Q: What does r2SCAN+U give for Cs2Rb4Mn2O5 (P42/mnm, tetragonal)?
A: The largest atomic moment is 3.73 μB, the magnetisation is 0.00 T and the lead of parallel spins over the best other order is -39 meV per magnetic atom.

Task: estimate the DFT-r2SCAN result for Fe2CoRu (Fm-3m).
Answer: largest atomic moment 3.16 μB, magnetisation 2.11 T, size of the spin polarisation at Fermi level 28 % and lead of parallel spins over the best other order 160 meV per magnetic atom